We ran r2SCAN+U on BaNiF4 (barium nickel fluoride) [C2/c, No. 15] and found that its formation energy is -3.19 eV per atom.
When Gd2CBr [P63/mmc, No. 194] is calculated with r2SCAN meta-GGA, the G-modulus is 46 GPa and the Young's modulus is 114 GPa.
We ran r2SCAN with independent particles and HSE06's gap, at 589 nm on KLi2TaO4 [Ama2, No. 40] (gap: HSE06, wavelength: 589, thickness: 500) and found that its 589 nm refractive index is 1.73 and its birefringence (λ = 589 nm) is 0.013.
We ran r2SCAN meta-GGA on Zr2Pd3ZnIn2 [P-4m2, No. 115] and found that its crystal density is 9.29 g cm⁻³, its cohesive energy (E_coh) is 4.39 eV per atom and its D(EF) is 0.43 per eV per atom.